Simulation summary

crystal; symmetry; case; method; remark; result
tetragonal Al2AuPt2Ru; P-4m2; -; PBEsol; -; "Drude plasma energy (mean over directions) 3.278 eV; Drude plasma energy (in the basal plane) 3.735 eV; Drude plasma energy (along c) 2.084 eV; resistivity times mean free path, ρλ (mean over directions) 18.76 10⁻¹⁶ Ω m²; resistivity times mean free path, ρλ (in the basal plane) 14.62 10⁻¹⁶ Ω m²; resistivity times mean free path, ρλ (along c) 43.28 10⁻¹⁶ Ω m²"
cubic V4TaZr; F-43m; -; PBEsol; -; "Drude plasma energy (mean over directions) 3.777 eV; resistivity times mean free path, ρλ (mean over directions) 7.912 10⁻¹⁶ Ω m²; Poisson's ratio (Hill average) 0.455; longitudinal speed of sound in a polycrystal 4.827 km/s; transverse speed of sound in a polycrystal 1.385 km/s; elastic Debye temperature 189.7 K"
orthorhombic SrSiSn3; Fmm2; -; PBEsol; -; "Drude plasma energy (mean over directions) 5.483 eV; resistivity times mean free path, ρλ (mean over directions) 14.83 10⁻¹⁶ Ω m²"
Ti3TaN; Pm-3m; -; PBEsol; -; "Drude plasma energy (mean over directions) 4.483 eV; resistivity times mean free path, ρλ (mean over directions) 10.99 10⁻¹⁶ Ω m²; Poisson's ratio (Hill average) 0.282; longitudinal speed of sound in a polycrystal 6.365 km/s; transverse speed of sound in a polycrystal 3.505 km/s; elastic Debye temperature 481.8 K"
monoclinic VTa2CN2; Cm; -; r2SCAN; doubtful; Drude plasma energy (mean over directions) 3.573 eV
trigonal Ge3C; P3m1; -; r2SCAN; doubtful; "Drude plasma energy (mean over directions) 2.472 eV; Drude plasma energy (in the basal plane) 2.780 eV; Drude plasma energy (along c) 1.695 eV; resistivity times mean free path, ρλ (along c) 73.52 10⁻¹⁶ Ω m²"
cubic Ru3TiC; Pm-3m; -; PBEsol; -; "Drude plasma energy (mean over directions) 4.090 eV; resistivity times mean free path, ρλ (mean over directions) 16.34 10⁻¹⁶ Ω m²; Poisson's ratio (Hill average) 0.239; longitudinal speed of sound in a polycrystal 7.532 km/s; transverse speed of sound in a polycrystal 4.413 km/s; elastic Debye temperature 626.0 K"
tetragonal SnInAg; I4mm; -; r2SCAN; -; "Drude plasma energy (mean over directions) 8.918 eV; Drude plasma energy (in the basal plane) 9.409 eV; Drude plasma energy (along c) 7.844 eV; resistivity times mean free path, ρλ (mean over directions) 8.278 10⁻¹⁶ Ω m²; resistivity times mean free path, ρλ (in the basal plane) 7.606 10⁻¹⁶ Ω m²; resistivity times mean free path, ρλ (along c) 10.05 10⁻¹⁶ Ω m²"
cubic Cu4IrNb; F-43m; -; r2SCAN; doubtful: two programs disagree under PBEsol; Drude plasma energy (mean over directions) 1.953 eV
orthorhombic W3Ti2Ta; Amm2; -; r2SCAN; doubtful; Drude plasma energy (mean over directions) 5.467 eV
tetragonal NiTa3; P4/mmm; -; r2SCAN; -; "Drude plasma energy (mean over directions) 4.907 eV; Drude plasma energy (in the basal plane) 5.266 eV; Drude plasma energy (along c) 4.098 eV; resistivity times mean free path, ρλ (mean over directions) 9.138 10⁻¹⁶ Ω m²; resistivity times mean free path, ρλ (in the basal plane) 7.680 10⁻¹⁶ Ω m²; resistivity times mean free path, ρλ (along c) 14.73 10⁻¹⁶ Ω m²"
cubic Cd2Zn; Fm-3m; using the ZnSn2 cell parameters; PBEsol; -; "Drude plasma energy (mean over directions) 7.832 eV; resistivity times mean free path, ρλ (mean over directions) 9.972 10⁻¹⁶ Ω m²"
cubic CuMoV2; Fm-3m; -; PBEsol; -; "Drude plasma energy (mean over directions) 4.120 eV; resistivity times mean free path, ρλ (mean over directions) 7.334 10⁻¹⁶ Ω m²; Poisson's ratio (Hill average) 0.402; longitudinal speed of sound in a polycrystal 5.730 km/s; transverse speed of sound in a polycrystal 2.318 km/s; elastic Debye temperature 330.4 K"
tetragonal InNb3; P4/mmm; -; PBEsol; -; "Drude plasma energy (mean over directions) 4.014 eV; Drude plasma energy (in the basal plane) 4.322 eV; Drude plasma energy (along c) 3.315 eV; resistivity times mean free path, ρλ (mean over directions) 14.60 10⁻¹⁶ Ω m²; resistivity times mean free path, ρλ (in the basal plane) 13.03 10⁻¹⁶ Ω m²; resistivity times mean free path, ρλ (along c) 19.25 10⁻¹⁶ Ω m²"
rhombohedral NiGeSb; R-3m; -; PBEsol; -; "Drude plasma energy (mean over directions) 5.265 eV; Drude plasma energy (in the basal plane) 5.516 eV; Drude plasma energy (along c) 4.723 eV; resistivity times mean free path, ρλ (mean over directions) 14.73 10⁻¹⁶ Ω m²; resistivity times mean free path, ρλ (in the basal plane) 13.03 10⁻¹⁶ Ω m²; resistivity times mean free path, ρλ (along c) 19.92 10⁻¹⁶ Ω m²"
cubic GaCoRuHf; F-43m; -; PBEsol; -; "Drude plasma energy (mean over directions) 1.772 eV; resistivity times mean free path, ρλ (mean over directions) 67.75 10⁻¹⁶ Ω m²; Poisson's ratio (Hill average) 0.295; longitudinal speed of sound in a polycrystal 5.314 km/s; transverse speed of sound in a polycrystal 2.866 km/s; elastic Debye temperature 394.6 K"